Formula, Symmetry, Case, Functional, Lattice constant a [Å], Lattice constant b [Å], Lattice constant c [Å], Mean distance from the doped site to its 8 nearest neighbours [Å], Change in volume per atom [%]
WP2, C2/m, "Se substituting for P (8-fold site), 1 in 24", r2SCAN, 8.505, 3.208, 7.490, 2.702, 0.950